DFT results

IrNb [P4/mmm] by PBEsol -> formation enthalpy -0.55 eV/atom